Computed values

- La4Pd2Zn2BC (#139): N12-SX density of states within about 0.2 eV of the Fermi level 0.443 states/eV per atom
- TaIrRhNi (#47), on the lattice of HfIrRhNi: r2SCAN+rVV10 density of states within about 0.2 eV of the Fermi level 0.426 states/eV per atom, mean Fermi velocity 3.947 10⁵ m/s, spin polarisation near the Fermi level -38.91 %, largest spin moment on one atom 0.467 μB